NaSr3FeO6 [R-3c, no. 167] | r²SCAN+U | net magnetic moment 0.00 μB/atom
SrUS3 [Pnma, no. 62] | DFT (r2SCAN) | net magnetic moment 0.40 μB/atom
CrSn3(PO4)6 [R3, no. 146] | DFT (r2SCAN) | net magnetic moment 0.00 μB/atom
RbPu3O9 [P-1, no. 2] | r²SCAN+U | net magnetic moment 0.54 μB/atom
MnIr3Al2 [P4/mmm, no. 123] | DFT (r2SCAN) | net magnetic moment 0.00 μB/atom
KNaMnBr4 [P2_1/m, no. 11] | r²SCAN+U+rVV10 | net magnetic moment 0.00 μB/atom
EuC10 [Im-3, no. 204] | DFT (r2SCAN) | net magnetic moment 0.63 μB/atom
Sr2MgRhO5 [Cmc2_1, no. 36] | DFT (r2SCAN) | net magnetic moment 0.11 μB/atom
NaIrAsO6 [P-31c, no. 163] | DFT (r2SCAN) | net magnetic moment 0.00 μB/atom
K4AmNb5O15 [C2/m, no. 12] | DFT (r2SCAN) | net magnetic moment 0.27 μB/atom
Ti6Sn2ON [C2/m] | DFT (r2SCAN) | net magnetic moment 0.00 μB/atom
Li3MnCr2S6 [C2/m, no. 12] | DFT (r2SCAN) | net magnetic moment 0.83 μB/atom
MnNi4Zn7 [P-1] | DFT (r2SCAN) | net magnetic moment 0.00 μB/atom
CsNiIrBr6 [P312, no. 149] | r²SCAN+U+rVV10 | net magnetic moment 0.22 μB/atom
Ba2CaAsO6 [Fm-3m, no. 225] | DFT (r2SCAN) | net magnetic moment 0.10 μB/atom
Li2CaUTe4 [P2/m, no. 10] | r²SCAN+rVV10 | net magnetic moment 0.00 μB/atom